When Y-for-Ta substitution in amorphous Ta4N (mean value over the sites sampled) is calculated with RPBE on r²SCAN geometries (remark: not checked against measurements; a learned potential made the glass; only 1 site gave a value; sites were chosen for an easy hop of the host's atom), the migration barrier into a neighboring Ta vacancy is 0.25 eV and the ΔQ relative to Ta self-diffusion (ΔEm − Eb, vacancy mechanism, Eb > 0 for attraction) is -1.56 eV.
We ran r²SCAN+rVV10//rev-vdW-DF2 on the reaction (MeCp)* → cyclo[C(CH2)CHCHCHCH]* + H* on Rh(100) (remark: not checked against measurements) and found that its ΔrE for separately adsorbed species is -0.43 eV.
We ran r²SCAN+rVV10 on SiH3(NMe2) adsorbed on InP(100)-(2×2), ending in P dimers with one H each (molecular adsorption, coverage 0.72 nm⁻²) (remark: not checked against measurements) and found that its electronic adsorption energy ΔE_ads, exothermic negative is -0.51 eV.
We ran r2SCAN on an As dangling bond backed by one each of Al, Ga and In, with an O atom added, near the interface of Al2O3 on As-terminated In0.5Ga0.5As(001) (interface 2: In0.5Ga0.5As(001)/Al2O3, lower In0.5Ga0.5As face, As termination, 0.8 Å into In0.5Ga0.5As) (remark: one site in one model; shallow levels aren't counted; a lower structure may be missing; the passivant also bonds to other atoms) and found that its most stable defect charge state with the Fermi energy at the valence-band maximum of In0.5Ga0.5As is 1 e and its most stable defect charge when the Fermi energy is at the bottom of the In0.5Ga0.5As conduction band is -1 e.
When Ni on 1L 1T-PtS2 (one adsorbed atom) is calculated with r²SCAN+rVV10, the nearest-neighbor S distance at the lowest-energy site is 2.17 Å, the zad − z_top(clean) at the lowest-energy site is 0.99 Å, the Bader charge at the lowest-energy site is 0.47 e and the abs(ms) of the adatom from Hirshfeld partitioning, lowest-energy adsorption site is 0.00 μB.
We ran LDA on a bilayer of ZrSSe (S-Zr-Se from the bottom) on ZrSe2 in AbC BaC stacking (sites lettered from the bottom, anions in capitals, strained to a common lattice) (remark: not checked against measurements; rough, as the gap is nearly or fully closed) and found that its stacking energy with respect to AbC AcB is -0.44 meV per unit cell, its interlayer spacing d (between the facing atomic planes) is 2.907 Å, its electrostatic potential difference (vacuum above minus vacuum below) is -134.7 mV, its frequency of the shearing vibration between rigid layers is 13.1 cm⁻¹ and its rigid-layer breathing mode frequency is 36.1 cm⁻¹.
When the reaction Si-O + H2 → Si-H + H-O of one molecule with one Si-O bond in amorphous SiO2 of ordinary density, built by bond switching (at one 1.64 Å bond picked for a low transition state, with the attacked Si bonded to 4 O, and the leaving O to 2 Si at an angle of 129° to the bond, with the molecule beside it, before it reacts) is calculated with r²SCAN+rVV10 (remark: the glass is a bond-switching model), the QTAIM charge of the attacked Si center is 3.26 e, the Bader effective charge of the departing O atom is -1.63 e, the Bader charge of the molecule's attacking hydrogen is 0.00 e and the Bader charge on the transferred H atom is 0.00 e.
We ran HISS on a vacancy on the titanium sublattice in rutile (TiO2) (net magnetization 1 μB (q = -3), 0 μB (q = -4)) (remark: one charge is never the lowest (negative U); depends on the cell's size; such values missed their lab check) and found that its effective phonon energy at charge -3, -3/-4 configuration coordinate is 39 meV, its Franck–Condon relaxation energy in charge state -4 after a vertical transition from charge state -3 is 1.82 eV, its dimensionless Huang–Rhys coupling constant S for the defect relaxing in charge state -4 from its charge -3 geometry is 38, its effective phonon energy at charge -4, -3/-4 configuration coordinate is 44 meV and its PL band width W(0 K) for electron capture by the -3 state is 0.66 eV.